DFT results

Compound	Symmetry	Theory	Remark	Density of states within about 0.2 eV of the Fermi level [states/eV per atom]
Zn6NPBi2	Fm-3m, no. 225	DFT-LDA	doubtful	0.475